At the r2SCAN+rVV10 and r2SCAN level, Mg2Cd2TeSe3 (space group C2) shows an elastic constant C44 of 21.9 GPa, an elastic constant C55 of 13.3 GPa, an elastic constant C66 of 22.0 GPa, an elastic constant C15 of -6.7 GPa, an elastic constant C25 of 0.0 GPa and an elastic constant C35 of 6.3 GPa.

At the r2SCAN+rVV10 and r2SCAN level, monoclinic CuH10C10P2O2I (space group C2) shows an elastic constant C46 of -1.9 GPa.

According to r2SCAN+rVV10 and r2SCAN, Mg3Se2S (space group Cc) has an elastic constant C46 of -8.3 GPa.

According to r²SCAN, beta-trilithium vanadate has an elastic constant C44 of 35.5 GPa, an elastic constant C55 of 41.7 GPa and an elastic constant C66 of 35.2 GPa.